First-principles data

With r2SCAN meta-GGA, we obtain for BeZnGe$_{2}$As$_{4}$ [I$\bar{4}$2m] a shear modulus μ of 51 GPa and a Young modulus of 124 GPa.
Calculations on bismuth metasilicate (Bi$_{2}$SiO$_{5}$) [Cmc2$_{1}$] with r²SCAN+rVV10 yield a shear modulus μ of 53 GPa and a Young modulus of 133 GPa.
Calculations on Si$_{2}$TeSe$_{3}$ [C2] with r²SCAN+rVV10 yield a shear modulus μ of 16 GPa and a Young modulus of 40 GPa.
Calculations on BaCaYInTe$_{4}$ [P2/m] with r2SCAN meta-GGA yield a shear modulus μ of 19 GPa and a Young modulus of 49 GPa.
With r2SCAN meta-GGA, we obtain for AgInTeSe [I212121] a shear modulus μ of 14 GPa and a Young modulus of 37 GPa.
With r2SCAN meta-GGA, we obtain for MgV$_{2}$B$_{6}$ [P6/mmm] a shear modulus μ of 201 GPa and a Young modulus of 465 GPa.
With r2SCAN meta-GGA, we obtain for GaAl$_{3}$As$_{4}$ [P3m1] a shear modulus μ of 44 GPa and a Young modulus of 111 GPa.
Calculations on SrZnGaSi$_{5}$As$_{2}$ [P$\bar{3}$m1] with r2SCAN meta-GGA yield a shear modulus μ of 54 GPa and a Young modulus of 131 GPa.